Computed values

- clean InN(0001)-(2×2) with In adatoms, neutral Zn atom on In's site, 1.30 nm² cell: RPBE//r²SCAN+rVV10 (remark: r2SCAN+rVV10 missed its lab check; the polar slab has an unscreened field; the reference's carrier lies at the surface, so it depends on that one's depth) segregation energy from the fifth atomic layer to an adatom's place (negative if favourable) -0.21 eV